Simulation summary

| Compound | Symmetry | Method | Result |
|---|---|---|---|
| monoclinic Au5Zn2 | C2/c | SevenNet-0 (machine-learned potential) | shear modulus (VRH average) 9.42 GPa; Young's modulus (Voigt–Reuss–Hill average) 27.46 GPa; VRH Poisson's ratio 0.458; longitudinal wave velocity of the polycrystalline aggregate 2.805 km/s; vt (polycrystal) 0.784 km/s; Debye temperature from elastic constants 103.0 K |
| cubic TiSiO4 | F-43m | DFT-PBEsol | shear modulus (VRH average) 25.94 GPa; Young's modulus (Voigt–Reuss–Hill average) 72.45 GPa; elastic constant C11 139.5 GPa; elastic constant C12 105.1 GPa |